First-principles data

Ag1 Cs1 Po3 Th1 in P21/m / r2SCAN+rVV10 / magnetic moment: 0.00 μB/atom
O6 Ra2 Ta1 Zr1 in Fm-3m / r²SCAN / magnetic moment: 0.00 μB/atom
C3 Hg2 Ti4 Tl1 in R3m / r²SCAN / magnetic moment: 0.00 μB/atom
Ga1 Ir2 Ta1 in I4/mmm / r²SCAN / magnetic moment: 0.00 μB/atom
Ba2 C10 La1 O3 in P21/c / r²SCAN / magnetic moment: 0.00 μB/atom
K2 Ni1 Se4 Sn1 in I4/mcm / r²SCAN / magnetic moment: 0.00 μB/atom
K1 O5 Pd1 Rb1 Te1 in P21/m / r²SCAN / magnetic moment: 0.00 μB/atom
Ni13 Tm6 Zn3 in R-3m / r²SCAN (remark: 4f moments left out) / magnetic moment: 0.00 μB/atom
Na2 Os4 P2 Si2 Th1 in P4/nmm / r²SCAN (remark: the magnetic order is undecided) / magnetic moment: 0.03 μB/atom
delafossite-type CuTaN2 / r²SCAN / magnetic moment: 0.00 μB/atom
Cs2 Hf2 O6 Pb1 in R3 / r²SCAN / magnetic moment: 0.00 μB/atom
Nb1 O4 V1 in Cmmm / r²SCAN / magnetic moment: 0.00 μB/atom
NaCu4Cd7 in P4/mbm / GGA-PBEsol / magnetic moment: 0.00 μB/atom
BaHfP2 in I-42d / r²SCAN / magnetic moment: 0.00 μB/atom
Mg1 O12 Zr6 in R-3 / r²SCAN / magnetic moment: 0.10 μB/atom
Ba1 Be2 N6 Sr4 Ti1 in P4/nmm / GGA-PBEsol / magnetic moment: 0.00 μB/atom
Ga1 K1 P2 in P212121 / HSE / magnetic moment: 0.00 μB/atom
Mo1 Se4 W1 in Pm / r2SCAN+rVV10 / magnetic moment: 0.00 μB/atom
Co2 S3 Se1 in P212121 / r²SCAN / magnetic moment: 0.33 μB/atom
calcite-type AlBO3 / HSE / magnetic moment: 0.00 μB/atom
Ag2 Os1 Pt2 Re1 in P2/m / r²SCAN / magnetic moment: 0.00 μB/atom
InGa3O6 in P-1 / r2SCANh / magnetic moment: 0.00 μB/atom
Cu2 Na1 O12 Ta4 in Pmmn / r²SCAN / magnetic moment: 0.05 μB/atom
Cl1 O5 Y1 Zr2 in P21/c / GGA-PBEsol / magnetic moment: 0.00 μB/atom